Simulation summary

Within r2SCAN, La4FeCuCo2Ge8 (Cm) (-1.5% biaxial strain in the (001) plane) is found to have a unit-cell edge length a of 8.536 Å, a b lattice parameter of 8.359 Å, a c-axis length of 8.834 Å, a mass density of 7.460 g/cm^3, a nearest-neighbor distance averaged over all atoms of 2.558 Å and a shortest La–neighbor distance in the first coordination shell of 3.145 Å.
Within r2SCAN, AlRu3U2 (P63/mmc) (remark: without LO-TO splitting) is found to have a highest-frequency Γ mode without LO–TO splitting of 432 cm-1.
In3Ga5As8 (R3m) (R3m order with 12% unlike pairs) was studied in HSE06, where its calculated electronic band gap equals 0.6 eV.
Au3Pt4Cr (I4/mmm) was studied in MACE-MPA-0 (machine-learned potential) (remark: without LO-TO splitting), where its highest-frequency Γ mode without LO–TO splitting equals 191 cm-1.
ordered CdSn0.5Ge0.5Bi2 (Ama2) was studied in MACE-MPA-0 (machine-learned potential) (remark: without LO-TO splitting), where its highest-frequency Γ mode without LO–TO splitting equals 154 cm-1.
ordered In0.5Al0.5P (P-4m2) (at 2 GPa) was studied in PBEsol, where its average electron effective mass equals 0.33 mₑ.
RbCr5S8 (C2/m) (+1.5% biaxial strain in the (001) plane, other dimensions held) was studied in HSE06, where its largest local magnetic moment (spin contribution) equals 3.106 Bohr magnetons.
Within SevenNet-0 (machine-learned potential), ordered HgSe0.75S0.25 (P-43m) is found to have a ΔEf of -0.2 eV per atom.
Within MACE-MPA-0 (machine-learned potential), HfSi2O6 (C222) is found to have a V/N of 17 Å^3/atom.
Al3Pd2 (P63/mmc) was studied in PET-OMAD-S (machine-learned potential), where its ΔEf equals -0.6 eV per atom.
Within PBEsol, ZnIr4Co (P4/mmm) is found to have a density of states N(E) averaged over approximately EF ± 0.2 eV of 0.976 states/eV per atom, a spin polarization near the Fermi level of 1.16 %, a largest local magnetic moment (spin contribution) of 1.236 Bohr magnetons, a mL (most magnetic element) of 0.082 Bohr magnetons, a G_VRH of 147.8 GPa and a Hill Young's modulus EH of 378.1 GPa.
Within r2SCAN+D3(BJ), NbZnI4 (C2/m) (on the lattice of NbCdI4) is found to have a nearest-neighbor distance averaged over all atoms of 2.846 Å and an average of the 6 shortest interatomic distances from the Zn site of 2.961 Å.
Within HSE06, Ni2Pt3Ti5Ge5 (C2) is found to have a V/N of 16 Å^3/atom.
B2 PdMn was studied in OFR2 (remark: not the ground state), where its density of states N(E) averaged over approximately EF ± 0.2 eV equals 0.523 states/eV per atom, its spin polarization near the Fermi level equals -49.54 % and its largest local magnetic moment (spin contribution) equals 3.993 Bohr magnetons. As measured, PdMn (P4/mmm) has an ordered moment of 4.4 μB (for Mn, neutron diffraction).
Within PBEsol, BaSrLaTaO6 (Cm) (-3% uniaxial strain along [001]) (remark: doubtful) is found to have a hole conductivity effective mass (directional harmonic mean) of 3.532 mₑ.
VSSe (Cm) (spins ferromagnetic) was studied in rev-vdW-DF2, where its net magnetization equals 0.3 μB/atom.
Within HSE06+BSE, magnesium aluminate spinel (Fd-3m) (-0.5% biaxial strain in the (110) plane) is found to have a real part of the complex refractive index at 589 nm with excitonic effects of 1.806. In experiments on unstrained MgAl2O4 (Fd-3m), the refractive index is 1.72 (mean index).
BiIn5Ag2Ni2 (P3m1) (+1.5% biaxial strain in the (0001) plane) was studied in PBEsol+DMFT, where its calculated electronic band gap equals 0.0 eV.
Within vdW-DF-cx, Ni2Se3 (R-3m) is found to have a V/N of 17 Å^3/atom.
ordered SrSi0.5Ge0.5H6 (R-3m) (+2.4% biaxial strain in the (0001) plane, other dimensions held) was studied in vdW-DF-cx, where its calculated electronic band gap equals 0.9 eV.
Within PBEsol, Al3Cu2Co (P4/mmm) is found to have a density of states N(E) averaged over approximately EF ± 0.2 eV of 0.361 states/eV per atom, a spin polarization near the Fermi level of -14.60 % and a largest local magnetic moment (spin contribution) of 0.445 Bohr magnetons.
PdMnLa4N4 (Cmmm) was studied in HSE06, where its calculated electronic band gap equals 0.0 eV.
Zr3Hf3GeSi2 (P-62m) (on the lattice of Hf3Ti3GeSi2) was studied in PBEsol, where its density of states N(E) averaged over approximately EF ± 0.2 eV equals 0.792 states/eV per atom, its G_VRH equals 82.02 GPa, its Hill Young's modulus EH equals 217.8 GPa, its elastic stiffness coefficient c11 equals 314.8 GPa, its elastic stiffness coefficient c12 equals 165.9 GPa and its elastic stiffness coefficient c13 equals 169.8 GPa.
Within PBEsol, AlCd3Pd4 (I4/mmm) is found to have a density of states N(E) averaged over approximately EF ± 0.2 eV of 0.359 states/eV per atom.